DFT results

Task: estimate the G0W0 from r2SCAN result for CaAgSn (P6̄m2).
Answer: G0W0 quasiparticle lifetime of electrons 2 eV above the Fermi level 12.2 fs, inelastic mean free path of electrons at 2 eV from one-shot GW 5.3 nm, inelastic mean free path of electrons at 5 eV from one-shot GW 0.75 nm, quasihole lifetime at 2 eV from one-shot GW 4.1 fs and inelastic mean free path (IMFP) of 2 eV holes from G₀W₀ 2.6 nm

Task: estimate the G0W0 from r2SCAN result for MgNiGa4 (Cmcm) (start: r²SCAN).
Answer: G0W0 quasiparticle lifetime of electrons 2 eV above the Fermi level 14.8 fs, inelastic mean free path of electrons at 2 eV from one-shot GW 12.6 nm, quasihole lifetime at 2 eV from one-shot GW 9.2 fs, inelastic mean free path (IMFP) of 2 eV holes from G₀W₀ 1.8 nm and inelastic mean free path of electrons at 5 eV from one-shot GW 2.88 nm